Computed values

When a copper-on-nickel substitution (6-fold site) in Ni-Ag-Al compound Ni₂AgAl₃ [No. 156] (sublattice concentration 1/8) is calculated with DFT-r2SCAN, the unit cell dimension a is 2.782 Å, the unit-cell parameter c is 12.42 Å, the mean distance between the dopant and its 6 nearest neighbours is 2.506 Å and the atomic volume change ΔΩ/Ω0 is 0.647 %.
We ran DFT-PBEsol on a cobalt-on-ruthenium substitution (site 5 of 7) in Ru-Rh-Ni compound Ru₇Rh₂Ni [No. 156] (14.3% Co doping) and found that its unit cell dimension a is 2.671 Å, its unit-cell parameter c is 20.86 Å, its mean distance between the dopant and its 12 nearest neighbours is 2.600 Å and its atomic volume change ΔΩ/Ω0 is -1.864 %.
When an antimony-on-tellurium substitution in potassium platinum telluride (K₂PtTe₂) [No. 12] (sublattice concentration 1/14) is calculated with DFT-r2SCAN, the unit cell dimension a is 8.917 Å, the unit-cell edge length b is 10.29 Å, the unit-cell parameter c is 3.994 Å, the mean distance between the dopant and its 2 nearest neighbours is 2.604 Å and the atomic volume change ΔΩ/Ω0 is 0.319 %.
When a germanium-on-tin substitution in Cu-Sn compound Cu₃Sn [No. 194] (sublattice concentration 1/6) is calculated with DFT-r2SCAN, the unit cell dimension a is 5.479 Å, the unit-cell parameter c is 4.243 Å, the mean distance between the dopant and its 12 nearest neighbours is 2.649 Å and the atomic volume change ΔΩ/Ω0 is -1.844 %.
When a copper-on-silver substitution in Au-Ag compound Au₅Ag [No. 123] (sublattice concentration 1/4) is calculated with DFT-r2SCAN, the unit cell dimension a is 2.925 Å, the unit-cell parameter c is 12.12 Å, the mean distance between the dopant and its 12 nearest neighbours is 2.853 Å and the atomic volume change ΔΩ/Ω0 is -1.231 %.
We ran DFT-r2SCAN on a silicon-on-gallium substitution in Mg-Ga compound MgGa [No. 187] (sublattice concentration 1/18) and found that its unit cell dimension a is 3.179 Å, its unit-cell parameter c is 4.410 Å, its mean distance between the dopant and its 12 nearest neighbours is 2.976 Å and its atomic volume change ΔΩ/Ω0 is -0.320 %.
When Cu substituting for Ni in NiAl7 [Fm-3m] (1 in 4) is calculated with DFT-r2SCAN, the unit cell dimension a is 7.818 Å, the mean distance between the dopant and its 12 nearest neighbours is 2.800 Å and the atomic volume change ΔΩ/Ω0 is 0.711 %.
We ran DFT-r2SCAN on a sulfur-on-nitrogen substitution in titanium indium nitride (Ti₃InN) [No. 65] (sublattice concentration 1/6) and found that its unit cell dimension a is 8.565 Å, its unit-cell edge length b is 11.69 Å, its unit-cell parameter c is 3.146 Å, its mean distance between the dopant and its 6 nearest neighbours is 2.295 Å and its atomic volume change ΔΩ/Ω0 is 3.162 %.
When a tellurium-on-phosphorus substitution (site 1 of 5) in GaAl₅P₅As [No. 6] (sublattice concentration 1/10) is calculated with DFT-r2SCAN, the unit cell dimension a is 6.808 Å, the unit-cell edge length b is 3.929 Å, the unit-cell parameter c is 9.609 Å, the mean distance between the dopant and its 4 nearest neighbours is 2.679 Å and the atomic volume change ΔΩ/Ω0 is 2.578 %.
We ran DFT-r2SCAN on stannite Cu₂HgGeTe₄ and found that its unit cell dimension a is 6.187 Å, its unit-cell parameter c is 11.99 Å, its crystallographic density Dx is 6.591 g/cm3, its nearest-neighbor distance averaged over all atoms is 2.613 Å and its minimum nearest-neighbour distance is 2.569 Å. When Cu2HgGeTe4 (I-42m) is measured, a = 6.114, c = 11.928 Å (tetragonal) and the density is 6.783 g/cm³ (stannite, 300 K, X-ray).
When lanthanum zinc silicide (LaZnSi) [No. 194] is calculated with DFT-r2SCAN, the unit cell dimension a is 4.208 Å and the unit-cell parameter c is 17.67 Å.
When Ga6Al2P7Sb [P1] is calculated with DFT-r2SCAN, the unit cell dimension a is 3.919 Å, the unit-cell edge length b is 8.759 Å and the unit-cell parameter c is 10.38 Å.
When Cs₂ThBr₅I [No. 107] is calculated with DFT-HSE06, the unit cell dimension a is 8.209 Å and the unit-cell parameter c is 11.77 Å.
We ran r2SCAN+D3(BJ) on Sb substituting for Sn (site 4 of 4) in Sn4S6SeTe [P3m1] (1 in 16) and found that its unit cell dimension a is 3.734 Å, its unit-cell parameter c is 24.35 Å, its mean distance between the dopant and its 6 nearest neighbours is 2.660 Å and its atomic volume change ΔΩ/Ω0 is 0.299 %.
When Sc4SbBi3 [P2/c] is calculated with DFT-r2SCAN, the unit cell dimension a is 7.327 Å, the unit-cell edge length b is 8.445 Å, the unit-cell parameter c is 7.325 Å, the crystallographic density Dx is 7.217 g/cm3, the nearest-neighbor distance averaged over all atoms is 2.969 Å and the angle β between the conventional lattice vectors a and c is 109.5 degrees.
We ran DFT-r2SCAN on a bromine-on-sulfur substitution in Cu₂ZnGeS₂Te₂ [No. 5] (sublattice concentration 1/8) and found that its unit cell dimension a is 12.84 Å, its unit-cell edge length b is 5.653 Å, its unit-cell parameter c is 5.696 Å, its mean distance between the dopant and its 4 nearest neighbours is 2.647 Å and its atomic volume change ΔΩ/Ω0 is 2.489 %.
We ran DFT-r2SCAN on a tellurium-on-selenium substitution (site 1 of 2) in Cu₃PS₂Se₂ [No. 31] (sublattice concentration 1/8) and found that its unit cell dimension a is 7.403 Å, its unit-cell edge length b is 6.557 Å, its unit-cell parameter c is 6.263 Å, its mean distance between the dopant and its 4 nearest neighbours is 2.517 Å and its atomic volume change ΔΩ/Ω0 is 1.586 %.
We ran DFT-r2SCAN on an indium-on-mercury substitution (site 2 of 2) in magnesium cadmium mercury telluride (MgCd₃Hg₂Te₆) [No. 5] (sublattice concentration 1/6) and found that its unit cell dimension a is 6.558 Å, its unit-cell edge length b is 19.71 Å, its unit-cell parameter c is 6.573 Å, its mean distance between the dopant and its 4 nearest neighbours is 2.883 Å and its atomic volume change ΔΩ/Ω0 is 0.926 %.
When a nickel-on-iron substitution in monoclinic FeAsO₄ [No. 14] (sublattice concentration 1/8) is calculated with DFT-r2SCAN (remark: not the ground state), the unit cell dimension a is 5.005 Å, the unit-cell edge length b is 8.118 Å, the unit-cell parameter c is 7.946 Å, the mean distance between the dopant and its 5 nearest neighbours is 1.909 Å and the atomic volume change ΔΩ/Ω0 is -1.328 %.
When a chlorine-on-sulfur substitution in stannite-type Cu₂ZnGeS₄ (3.12% Cl doping) is calculated with DFT-r2SCAN, the unit cell dimension a is 5.296 Å, the unit-cell parameter c is 10.65 Å, the mean distance between the dopant and its 4 nearest neighbours is 2.529 Å and the atomic volume change ΔΩ/Ω0 is 0.882 %.
When an yttrium-on-strontium substitution in Sr-Ca-Ag compound Sr₂CaAg₂ [No. 127] (sublattice concentration 1/12) is calculated with DFT-PBEsol, the unit cell dimension a is 8.277 Å, the unit-cell parameter c is 4.488 Å, the mean distance between the dopant and its 6 nearest neighbours is 3.157 Å and the atomic volume change ΔΩ/Ω0 is -1.590 %.
When Mg substituting for Ni in LaNiO2 [P4/mmm] (1 in 8) is calculated with DFT-r2SCAN, the unit cell dimension a is 3.962 Å, the unit-cell parameter c is 3.366 Å, the mean distance between the dopant and its 4 nearest neighbours is 1.971 Å and the atomic volume change ΔΩ/Ω0 is 0.580 %.
We ran DFT-r2SCAN on the Sc-Ru-Ga compound Sc₆RuGa₂ [No. 189] and found that its unit cell dimension a is 7.616 Å, its unit-cell parameter c is 3.716 Å, its crystallographic density Dx is 4.539 g/cm3, its nearest-neighbor distance averaged over all atoms is 2.820 Å and its minimum nearest-neighbour distance is 2.659 Å.
When a mercury-on-zinc substitution (site 1 of 4) in Cd₂Zn₄S₃Se₃ [No. 6] (sublattice concentration 1/8) is calculated with DFT-r2SCAN, the unit cell dimension a is 7.053 Å, the unit-cell edge length b is 4.015 Å, the unit-cell parameter c is 9.954 Å, the mean distance between the dopant and its 4 nearest neighbours is 2.595 Å and the atomic volume change ΔΩ/Ω0 is 2.318 %.
When a carbon-on-sulfur substitution (4-fold site) in vanadium sulfide (V₃S₄) [No. 176] (sublattice concentration 1/16) is calculated with DFT-r2SCAN, the unit cell dimension a is 9.021 Å, the unit-cell parameter c is 3.234 Å, the mean distance between the dopant and its 4 nearest neighbours is 2.101 Å and the atomic volume change ΔΩ/Ω0 is -0.927 %.
When AgCuPS₄ [No. 82] is calculated with DFT-r2SCAN, the unit cell dimension a is 5.929 Å and the unit-cell parameter c is 8.613 Å.
When Hf₅BN₄ [No. 87] is calculated with DFT-r2SCAN, the unit cell dimension a is 7.242 Å, the unit-cell parameter c is 4.554 Å, the crystallographic density Dx is 13.34 g/cm3, the nearest-neighbor distance averaged over all atoms is 2.263 Å and the avg. distance from Hf to its 6 NNs is 2.286 Å.
When tantalum niobium phosphide (TaNb₃P₄) [No. 1] is calculated with DFT-r2SCAN, the unit cell dimension a is 4.716 Å, the unit-cell edge length b is 6.190 Å and the unit-cell parameter c is 9.432 Å.
We ran DFT-PBEsol on the Hf-Fe-Pt compound Hf₂Fe₃Pt [No. 194] (remark: doubtful) and found that its unit cell dimension a is 4.873 Å and its unit-cell parameter c is 8.329 Å.
When La4AgAl [P4/mmm] is calculated with DFT-r2SCAN, the unit cell dimension a is 3.915 Å and the unit-cell parameter c is 11.88 Å.
When a copper-on-cobalt substitution in inverse Heusler Fe₂CoGe (25% Cu doping) is calculated with DFT-PBEsol, the unit cell dimension a is 5.661 Å, the mean distance between the dopant and its 8 nearest neighbours is 2.477 Å and the atomic volume change ΔΩ/Ω0 is 1.526 %.
When a silicon-on-gallium substitution in Mg-Rh-Ga compound Mg₂RhGa [No. 194] (sublattice concentration 1/8) is calculated with DFT-r2SCAN, the unit cell dimension a is 4.287 Å, the unit-cell parameter c is 8.751 Å, the mean distance between the dopant and its 3 nearest neighbours is 2.374 Å and the atomic volume change ΔΩ/Ω0 is -0.456 %.